{"formula": "Cu11Ga3", "sg": "Pm", "xc": "HSE06 hybrid DFT", "density of states within about 0.4 eV of the Fermi level [states/eV per atom]": 0.240}